First-principles data

At the r2SCAN+SOC level, SrZn$_2$InGa (I4mm, no. 107) shows an electronic DOS in a window of about ±0.4 eV centered on the Fermi energy of 0.340 states/eV per atom.
At the r2SCAN+SOC level, GaB$_2$P$_3$ (Imm2, no. 44) (remark: doubtful: it includes the strain energy of another functional's geometry) shows a ΔE$_f$ of -0.3 eV/atom.
At the r²SCAN level, a neutral cadmium vacancy (site 5 of 5) in Cd$_5$ZnS$_5$Te (P3m1, no. 156) (36-atom simulation cell) shows a mean outward relaxation of the nearest neighbours around the defect of -0.349 Å and a maximum displacement of a host atom from its unrelaxed position of 0.400 Å.
At the r²SCAN level, a neutral sulfur vacancy (site 3 of 3) in CdZn$_5$S$_3$Se$_3$ (R3, no. 146) (24-atom simulation cell) shows a calculated maximum gap around the Fermi energy of 1.565 eV and a calculated gap between the highest occupied and lowest unoccupied levels of 1.565 eV.